* ZrTaC2 (No. 166), (10-10) surface plane, d_slab = 4.6 Å: DFT (PBEsol) electron work function 4.21 eV
* Li3InCo2O6 (No. 12): DFT (PBEsol) cell volume per atom 8.9 Å^3/atom
* YGaO3 (No. 161): PBE0 computed Eg 6.33 eV
* CdHgSTe (No. 160), (11-20) surface plane, d_slab = 8.7 Å: DFT (r2SCAN) ionization potential 5.62 eV